1. HCN* dissociation to CH* + N* on F/Ru(0001) with 7.9 F atoms/nm², lateral cell area: 1.02 nm²: RPBE//rev-vdW-DF2 (remark: the layer rearranges into a higher form than its reference, and a lower one may exist; the barrier may be too low, as DFT didn't follow the whole path) forward activation barrier from the adsorbed reactant 0.91 eV, reverse activation energy relative to the separately adsorbed products 2.18 eV, change in transition-state energy from the clean surface, with both energies relative to the gas 1.22 eV
2. the reaction BH2Cl* → BH2* + Cl* on Mo(110): r2SCAN+rVV10//rev-vdW-DF2 (remark: the same calculation in rev-vdW-DF2 missed its lab check; the saddle has no imaginary mode on a rigid slab) forward activation barrier from the adsorbed reactant 0.14 eV, TS energy vs. gas-phase reactant -2.83 eV